Simulation summary

α-Al₂O₃, oxygen self-interstitial, charge +1, spin 1/2, about C1 symmetry / HSE06 / net spin on all the Al atoms: 0.00 electrons / net spin on all the O atoms: 1.00 electrons